{"formula": "hexagonal Zn₂NiSr₂P₃", "sg": "P6₃/mmc, hexagonal", "case": "Zr_{Sr} center, 1 in every 12 substituted", "xc": "r²SCAN+rVV10", "N(E) within ~0.4 eV of EF [states/eV per atom]": 0.232}
{"formula": "tetragonal Ni₁₂Pt₂FeMn", "sg": "P4/mmm, tetragonal", "xc": "PBEsol", "N(E) within ~0.4 eV of EF [states/eV per atom]": 1.319, "spin polarization near EF [%]": -38.51, "largest atomic spin magnetic moment [μ_B]": 3.221}
{"formula": "rhombohedral Zr₃NO", "sg": "R3̄, rhombohedral", "case": "neutral Zrᵢ center, 30-atom host supercell", "xc": "vdW-DF3-opt1", "N(E) within ~0.4 eV of EF [states/eV per atom]": 0.452}
{"formula": "Ti2Ir13Rh", "sg": "Cm", "case": "close pair", "xc": "r2SCAN", "N(E) within ~0.4 eV of EF [states/eV per atom]": 0.710, "defect pairing energy (negative when pairing is favourable) [eV]": 0.012}
{"formula": "SrPtZn", "sg": "P4/nmm", "case": "neutral Sr vacancy, 24-atom cell", "xc": "r²SCAN+SOC", "N(E) within ~0.4 eV of EF [states/eV per atom]": 0.334}
{"formula": "cubic FeMg₃O₄", "sg": "Pm3̄m, cubic", "xc": "LAK", "N(E) within ~0.4 eV of EF [states/eV per atom]": 0.321, "spin polarization near EF [%]": -100, "largest atomic spin magnetic moment [μ_B]": 3.672}
{"formula": "tetragonal GaAuMg₂Sr", "sg": "I4mm, tetragonal", "case": "neutral Au_{Ga} center, 25-atom host supercell", "xc": "r2SCAN", "N(E) within ~0.4 eV of EF [states/eV per atom]": 0.508}
{"formula": "tetragonal InIr₂Hf", "sg": "I4/mmm, tetragonal", "case": "neutral In_{Hf} center, 32-atom host supercell", "xc": "HSE06", "N(E) within ~0.4 eV of EF [states/eV per atom]": 0.190}
{"formula": "monoclinic Pd₈Pt₁₁FeMg₈", "sg": "Cm, monoclinic", "xc": "LDA", "N(E) within ~0.4 eV of EF [states/eV per atom]": 0.620, "spin polarization near EF [%]": -12.16, "largest atomic spin magnetic moment [μ_B]": 2.970}
{"formula": "W6Mo", "sg": "Fmmm", "xc": "vdW-DF3-opt2", "N(E) within ~0.4 eV of EF [states/eV per atom]": 0.543}
{"formula": "monoclinic SnTi₂NbS₈", "sg": "C2, monoclinic", "case": "In_{Ti} center (site 1 of 2), 1 in every 8 substituted", "xc": "LDA", "N(E) within ~0.4 eV of EF [states/eV per atom]": 0.271}
{"formula": "tetragonal Ga₄Zn₃PtLa₂", "sg": "P4̄m2, tetragonal", "xc": "HSEsol", "N(E) within ~0.4 eV of EF [states/eV per atom]": 0.366}